Calculated properties

## KRhS2 (space group R3m)
PBEsol results
elastic stiffness c13: 40.70 GPa
elastic stiffness c33: 98.46 GPa
elastic stiffness c44: 30.28 GPa
Poisson's ratio (Hill): 0.282
polycrystalline longitudinal sound velocity: 5.239 km s⁻¹
aggregate shear-wave velocity VS: 2.886 km s⁻¹

## Bi2CN2O2 (space group P63/mmc)
GAM results
elastic stiffness c13: 72.80 GPa
elastic stiffness c33: 152.2 GPa
elastic stiffness c44: 14.54 GPa
Poisson's ratio (Hill): 0.379
polycrystalline longitudinal sound velocity: 4.105 km s⁻¹
aggregate shear-wave velocity VS: 1.813 km s⁻¹

## ordered LiNbSe1.5S0.5 (space group P3m1)
r2SCAN results
elastic stiffness c13: 34.71 GPa
elastic stiffness c33: 119.0 GPa
elastic stiffness c44: 44.57 GPa
Poisson's ratio (Hill): 0.217
polycrystalline longitudinal sound velocity: 5.144 km s⁻¹
aggregate shear-wave velocity VS: 3.092 km s⁻¹

## Sc2Ru3Co (space group R-3m)
r2SCAN results
elastic stiffness c13: 113.5 GPa
elastic stiffness c33: 290.1 GPa
elastic stiffness c44: 55.78 GPa
maximum local spin moment: 1.458 Bohr magnetons
orbital magnetic moment of the most magnetic element: 0.084 Bohr magnetons
Poisson's ratio (Hill): 0.370